With r2SCAN+rVV10, we obtain for the reaction Si-O + HBr → Si-Br + H-O of one molecule with one Si-O bond in organosilicate glass (SiCOH) with one methyl group to three Si (modelled as Si30C10O55H30) (at one 1.61 Å bond picked as typical, with the attacked Si bonded to 4 O, and the leaving O to 2 Si at an angle of 138° to the bond) (remark: this method missed its lab check on reaction energies; the glass is a bond-switching model) a reaction energy (from the free gas and the empty glass, negative if favourable) of 1.27 eV.
With r2SCAN on r2SCAN+rVV10 geometries, we obtain for an F atom (bonded to Ta; F-Ta 1.85 Å) of intact adsorbed TaF5 on OH/H-terminated Si(100)-(2×1) (one of each per dimer, all OH on the same side of the dimer row) (adsorbed at an areal density of 0.85/nm²) (remark: the surface is metastable, as it has a lower form; less sure, as electrons probably drifted into a level that the hole pulls down) a Bader charge of F (with the core hole, counting its charge) of 0.07 e and an adsorbate's gain of Bader electrons with the core hole (which overstates the charge transfer) of 0.20.
Calculations on Hf on V's site in VN in P-6m2 (rich limits set by the pure elements or spontaneous vacancies, ignoring other compounds) with PBEsol on r2SCAN geometries (remark: not checked against measurements) yield a solution energy (V-rich, Hf from bulk Hf) of 1.08 eV and a solution energy (N-rich, Hf from bulk Hf) of -1.67 eV.
With ωB97X-D3(BJ), we obtain for gaseous CH3Si(CH3)2SiClF2 a dipole moment of 3.38 D.
With HSE06 (partly with r2SCAN force constants) + T-matrix and Boltzmann transport, we obtain for a substitutional Ta impurity at the Al site (Ta(Al)) in zinc-blende aluminum arsenide (defects of charge +2 at 1 × 10²⁰ cm⁻³, no scattering by free electrons or holes) (remark: the same calculation in r2SCAN missed its lab check on dopants that give free carriers; the defect's scattering is probably a little low; from a small supercell, whose images affect the defect strongly) a reduction of the lattice thermal conductivity at 300 K of 75 % and an added thermal resistivity at 300 K of 30 m K/kW.
With r2SCAN+rVV10, we obtain for one He atom in In2O3 in non-crystalline form (most favorable site in one cell, center to nearest glass atom 2.16 Å before insertion, shortest contact after insertion 2.27 Å for He–O, no thermal motion) (remark: a learned potential made the glass) a Bader charge of He of -0.04 e, a largest displacement of an atom of the glass of 0.11 Å and a strain energy of the glass of 0.05 eV.
With r2SCAN on HSE06 geometries, we obtain for the B-N pair (B(Mg)–N(O)) in rock-salt magnesia (charge +1, spin 1/2, about Cs symmetry, nucleus: O with 1 B at 1.41 Å and 4 Mg at 2.16 to 2.25 Å, 2.44 Å from the atom with the most spin, mean of 2 alike) (remark: this charge is never the stable one) a quadrupole coupling eQVzz/h of ¹⁷O of -4.02 MHz and a net spin on the atom (in its Voronoi cell) of 0.035 electrons.
Calculations on an ordered monolayer of the phosphonic acid C6H7O3P (R-PO(OH)2 → RPO3H* + H*, R = phenyl, H* on a surface anion) on bare Ga2O3(010) in its β phase (molecular coverage 4.37 nm⁻², 3 per periodic cell) with r2SCAN+rVV10 on rev-vdW-DF2 geometries (remark: this kind of calculation missed its lab check; such changes were mostly too negative; protons moved, so the layer isn't quite the equation's product) yield a change in work function on coating (the step in the vacuum level, with no band bending) of -1.31 eV.
With PBEsol ΔSCF on HSE06 geometries, we obtain for an N atom (bonded to 3 Si at 1.73 to 1.79 Å; 2.5 Å from the defect's centre; 3.2 Å into the amorphous Si3N4 from the interface) at interstitial O (charge -2; 2.6 Å into the amorphous Si3N4 from the interface) in a stack of SiO2-covered Si3N4 (remark: atoms' shifts narrowly missed their lab check; one small model of the interface) a core-level N 1s binding-energy shift (relative to the same atom without the defect) of -1.94 eV, an initial-state part of the N 1s shift (relative to the same atom without the defect) of -2.21 eV and a final-state (screening) part of the N 1s shift (relative to the same atom without the defect) of 0.27 eV.
With r2SCAN+rVV10, we obtain for an MFM capacitor at V = 0 (film: Pca21 Hf0.5Zr0.5O2 (001), both electrodes: Mo (110)) (8 cation planes thick, ordered alloy, bcc Mo strained to fit the film, abrupt single-domain model, polarization counted from cubic fluorite, with Mo in place of all the outermost cations and 1 O added for each outermost cation at its top interface, polarized away from the top interface, at the interface that the polarization points toward) (remark: not checked against measurements; the film became distorted at an interface; the film reconstructed here) an areal density of contacts from the film's O to the electrode's Mo of 11.4 per nm², a shortest length of contacts from the film's O to the electrode's Mo of 2.10 Å, a mean length of contacts from the film's O to the electrode's Mo of 2.17 Å, an areal density of contacts from the film's Hf to the electrode's Mo of 13.9 per nm², a shortest length of contacts from the film's Hf to the electrode's Mo of 2.80 Å and a mean length of contacts from the film's Hf to the electrode's Mo of 3.32 Å.
Calculations on an O atom (neighbours Ga at 1.84 Å (which has 4 O), Zn at 1.90 Å (4 O), Zn at 1.92 Å (5 O)) in non-crystalline Ga-Zn oxide of metal composition Ga:Zn = 1:1 (melt-quench model no. 4, without defects) with r2SCAN (remark: not checked against measurements; a learned potential made the glass) yield an initial-state O 1s binding-energy shift (relative to its element's mean in the defect-free film) of -0.08 eV.
With r2SCAN+rVV10, we obtain for a parallel bilayer of CdI2-type ZnCl2 on PtS2 in AbC CaB stacking (stacking sequence read from the bottom up, capital letters denote anions, lattice-matched by strain) (remark: not checked against measurements) an energy relative to AbC AbC stacking of 57.90 meV per unit cell, an interlayer spacing between the facing atomic planes of 3.700 Å and an electrostatic potential step (vacuum above minus below) of 58.7 mV.
With RPBE//rev-vdW-DF2, we obtain for Si2H6(ads) → SiH3SiH2(ads) + H(ads) on Rh(211) at a Cl precoverage of 5.6 nm⁻² (slab area 1.07 × 10⁻¹⁴ cm² per cell) (remark: an adsorbed state may be short-lived; only a state on top of the layer, and a chemisorbed one may have been missed; it may split as it lands; the saddle has no imaginary mode on a rigid slab; the saddle is mainly another motion than the bond's breaking; the reactant is unbound in this method, so this means little) an activation barrier from the adsorbed reactant of 0.26 eV.
With HSE06-D3(BJ)//r2SCAN+rVV10 with a ωB97M-V cluster correction, we obtain for the etch step (*Si)SiCl3 + Cl(g) → *Si• + SiCl4(g) (Cl• breaking the last Si-Si back bond; once the site has reacted with 2 Cl2) on 2×1-reconstructed Si0.5Ge0.5(100) surface, one Cl per dimer atom (starting site geometry: one Si bound to Cl (2.05 Å), Cl (2.06 Å), Cl (2.06 Å) and Si (2.46 Å), cell area: 1.22 nm²) (remark: not checked against measurements; includes the strain of a crowded layer; one random arrangement of the alloy; without the halogen atom's spin-orbit coupling) an adsorption energy before reaction (negative if bound) of -0.28 eV.
With transition-state theory on r2SCAN+rVV10, we obtain for an isolated In adatom on Au(111) (remark: this method missed its lab check on barriers; the prefactor is assumed, and may be tenfold off) a rate per path of exchange with a surface atom (25 °C) of 3.1 s⁻¹, a rate per path of exchange with a surface atom (100 °C) of 650 s⁻¹, a rate per path of exchange with a surface atom (250 °C) of 280000 s⁻¹ and a rate per path of exchange with a surface atom (400 °C) of 8.2e+06 s⁻¹.
With r2SCAN-D4/SMD//B3LYP-D4, we obtain for Si–Sn bond cleavage in SiH2(OH)-SnH3 (a cluster model of SiGeSn) by HF2⁻ in aqueous solution (with 3 extra explicit water molecules and 1 M etchant, via an associative route) (remark: this method missed its lab check) a Gibbs energy of the reactant complex relative to the separated reactants (25 °C) of 14.7 kJ/mol, a Gibbs energy of the first intermediate relative to the separated reactants (adduct, 25 °C) of 27.3 kJ/mol, a Gibbs energy of the second intermediate relative to the separated reactants (with the bond broken and a new group on the center, 25 °C) of -20.3 kJ/mol, a Gibbs energy of the third transition state relative to the separated reactants (Si-F forms and H transfer, 25 °C) of -4.5 kJ/mol, a Gibbs energy of the third intermediate relative to the separated reactants (with the bond broken and a new group on the center, 25 °C) of -16.7 kJ/mol and a Gibbs energy of the fourth intermediate relative to the separated reactants (with the bond broken and a new group on the center, 25 °C) of -23.7 kJ/mol.
With r2SCAN, we obtain for interstitial Ga in zinc-blende InP in F-43m (in the lowest form on its migration path) (remark: this method missed its lab check) a relaxation volume (charge +3, Fermi level at the valence band top) of 26.0 Å³ and a relaxation volume (charge +3, Fermi level at the conduction band bottom) of 67.1 Å³.
Calculations on Ar migration by the interstitial mechanism in Pd in Fm-3m (at rest Ar takes a site of Pd and pushes that atom out) with r2SCAN + harmonic transition-state theory (remark: not checked against measurements; run without spin, though r2SCAN would give the crystal moments; the small cell strains the interstitial, raising its energy; the small cell strains the saddle, raising its energy; a lower path may have been missed; most of the impurity would be trapped at vacancies, so a measured diffusivity would be lower; reaching this path from the most stable site may cost more) yield a log10 of the diffusivity in m²/s (100 °C) of -11.0, a log10 of the diffusivity in m²/s (400 °C) of -9.5, a log10 of the diffusivity in m²/s (800 °C) of -8.8, an activation energy of diffusion (Arrhenius slope at 400 °C) of 0.24 eV and a log10 of the diffusion prefactor D0 in m²/s (400 °C) of -7.7.
With r2SCAN+rVV10 on rev-vdW-DF2 geometries, we obtain for an ordered monolayer of the amine C6H7N (R-NH2 → RNH2*, R = phenyl) on (110) face of bare copper (molecular coverage 3.19 nm⁻², 2 per periodic cell) (remark: not checked against measurements; a thicker slab binds a little more weakly) a reaction energy per molecule (from the uncoated surface and the gas, negative if favourable) of -1.28 eV.
Calculations on the reaction Co(EtCp)2* → Co(cyclo[C(CHCH3)CHCHCHCH])(EtCp)* + H* on Si-terminated CoSi2(111) precovered with 2.7 N(CH3)2 per nm² (1.49 nm² cell) with harmonic transition-state theory on r2SCAN+rVV10//rev-vdW-DF2 (remark: the same calculation in rev-vdW-DF2 missed its lab check on clean surfaces' barriers; may be too fast, as any rise to the separated fragments isn't counted) yield a log10 of the forward rate constant in s⁻¹ (200 °C) of 0.9, a log10 of the forward rate constant in s⁻¹ (300 °C) of 3.1, a log10 of the forward rate constant in s⁻¹ (400 °C) of 4.6 and a log10 of the reaction probability per collision from the gas (300 °C, if the layer doesn't block it) of -3.7.
With r2SCAN + T-matrix and Boltzmann transport, we obtain for a substitutional Ir impurity at the In site (Ir(In)) in indium gallium zinc oxide in R3m, rhombohedral (ordered model, q = 0, defect density 1e20 cm⁻³, orientational average) (remark: this method missed its lab check; the real, disordered material conducts heat much less well) a lattice thermal conductivity at 200 K of 38.7 W/(m K), a lattice thermal conductivity at 400 K of 16.1 W/(m K) and a lattice thermal conductivity at 600 K of 10.1 W/(m K).
With CCSD(T)//ωB97X-D3(BJ), we obtain for the gas-phase dissociation YH(OEt)2 → YH(OEt) + OEt (remark: not checked against measurements; a structure keeps a stray imaginary mode) a bond dissociation energy at 0 K of 5.04 eV.
With BEEF-vdW on rev-vdW-DF2 geometries, we obtain for an ordered monolayer of the phosphonic acid C11H25O3P (R-PO(OH)2 → RPO3H* + H*, R = undecyl, H* on a surface anion) on clean rutile TiO2 (110) surface (molecular coverage 2.61 nm⁻², 1 per periodic cell) (remark: this kind of calculation missed its lab check; sensitive to the slab's thickness; such changes were mostly too negative) a change in work function on coating (the step in the vacuum level, with no band bending) of -1.04 eV.
With r2SCAN, we obtain for an In atom (neighbours O at 2.08, 2.19, 2.22, 2.23, 2.25 and 2.61 Å; nearest metal Ga at 3.09 Å; 3.42 Å from the defect) at an O vacancy with one H 2.7 Å away (charge 0; as H on metal; the missing O was bonded to 2 In and 2 Ga; the metals nearest to the vacant site are In at 1.9 Å, Ga at 2.1 Å, In at 2.2 Å, Ga at 2.5 Å and Ga at 3.6 Å) in non-crystalline In-Ga oxide of metal composition In:Ga = 2:1 (remark: not checked against measurements; a learned potential made the glass; this method's Ga and In couplings were 30 to 70% too small in two measured radicals; the isotropic part lacks core polarization; this form is never the stable one in HSE06) an isotropic ¹¹⁵In hyperfine coupling of 65.7 MHz, a principal ¹¹⁵In hyperfine value (smallest in size) of 63.8 MHz, a principal ¹¹⁵In hyperfine value (middle in size) of 64.0 MHz and a principal ¹¹⁵In hyperfine value (largest in size) of 69.3 MHz.